Calculated properties

We ran GGA-PBE on CdTlBr3 in Pnma and found that its heat of formation is -0.89 eV per atom.